Calculated properties

At the RPBE//r²SCAN+rVV10 level, the etch step (*N)2(*NH)SiF + HF(g) + H2O(g) → (*N)2SiF2···*NH2 + H2O(g) (HF adding across the Si-N back bond (to *NH), with H2O as the proton's relay; biaxially strained by +4%) on β-Si3N4(0001) with a mixed termination of 6.0 NH2 nm⁻² and 6.0 NH nm⁻² (1.62 nm² supercell) (remark: not checked against measurements) shows a coadsorption energy E_coads of both reactant molecules (negative = bound) of -0.69 eV, a reaction energy from separated reactants to separated products of 0.52 eV, an adsorbed product complex energy with respect to the isolated reactants of 0.39 eV and a desorption energy E_des of the volatile product of 0.13 eV.
At the r²SCAN+rVV10 level, the reaction O-Co(C5H5)* + H2O + H2O → O-Co(OH)* + CpH + H2O (co-reactant's ligand exchange; following O-H* + CoCp2 → O-Co(C5H5)* + CpH; the grafted Co is bonded to one O and one OH of the surface) on α-cristobalite SiO2(101) with 4.9 single silanols per nm² (1.63 nm² cell) (remark: not checked against measurements; the reference surface isn't in its lowest form; the reference surface relaxed to a lower form) shows a coadsorption energy of the two molecules prior to reaction (negative when bound) of -1.58 eV, a reaction energy from separated reactants to separated products of 0.55 eV, a product-complex energy relative to the separated reactants (products adsorbed, not yet desorbed) of -1.14 eV and a combined desorption energy of both gas-phase products of 1.69 eV.
At the RPBE//r²SCAN+rVV10 level, the etch step (*Si)SiH2(OH) + HF(g) + H2O(g) → *SiH + H2O(g) + SiH2F(OH)(g) (HF breaking the last Si-Si back bond, with H2O as the proton's relay) on Si(111), with one H on each top Si atom (1.15 nm² cell) (remark: not checked against measurements) shows a coadsorption energy of the two molecules before reaction (negative = bound) of -0.45 eV, a reaction energy from the separated reactants to the separated products of -1.38 eV, a final-state energy before desorption, relative to the separated reactants of -1.25 eV and a desorption energy of the two gaseous products together of -0.13 eV.
At the HSE06-D3(BJ)//r²SCAN+rVV10 level, the etch step (*Si)2SiF2 + HF(g) + H2O(g) → (*Si)SiF3 + *SiH + H2O(g) (HF breaking the Si-Si back bond, with H2O as the proton's relay; once the site has reacted with 1 HF) on Si0.5Ge0.5(100)-(2×1), with one H on each dimer atom (at the Si that starts bonded to F at 1.60, F at 1.61, Si at 2.34 and Si at 2.35 Å, whose 2.35 Å bond breaks, 1.22 nm² cell) (remark: not checked against measurements; one random arrangement of the alloy) shows a coadsorption energy E_coads of both reactant molecules (negative = bound) of -0.78 eV, a reaction energy from separated reactants to separated products of -1.08 eV, an adsorbed product complex energy with respect to the isolated reactants of -1.20 eV and a desorption energy E_des of the volatile product of 0.12 eV.